compound & space group & system & theory & remark & result \\
\hline
TeS$_{2}$ & C2 & Se-on-S substitution (SeS), 1 of 16 replaced & r²SCAN+rVV10 & doubtful: it includes the strain energy of another functional's geometry & substitution energy 0.06 eV \\
Nb2GaN & P63/mmc & (11-20) surface, 7.8 Å film & r2SCAN & - & work function 3.67 eV \\
CoNi$_{2}$Al$_{3}$ & P4/mmm & neutral Co-on-Al antisite (CoAl) (site 2 of 3), 48-atom supercell & PBEsol+DMFT & - & largest lasting moment of a d shell in the paramagnet 1.444 μB; largest instantaneous moment of a d shell 1.772 μB \\
MgTi$_{2}$Nb & P4/mmm & - & PBEsol & - & density of states within about 0.2 eV of the Fermi level 1.223 states/eV per atom; mean Fermi velocity 2.726 10⁵ m/s \\
ZrSiO$_{4}$ & I4$_{1}$/amd & B-on-Si substitution (BSi), 1 of 8 replaced & PET-OMat-S (machine-learned potential) & - & substitution energy 3.14 eV \\
Zr$_{3}$ON & R3c & - & MS1 & doubtful: it includes the strain energy of another functional's geometry & energy of formation -1.83 eV per atom \\
(110)-oriented Ca$_{3}$AgIn$_{2}$ surface & P4/mmm & t$_{film}$ = 10.5 Å & PBEsol & - & surface energy 0.66 J/m² \\
YHfIr$_{2}$ & P4/mmm & Nb-on-Hf substitution (NbHf), 1 of 8 replaced & PBEsol & - & substitution energy 1.45 eV \\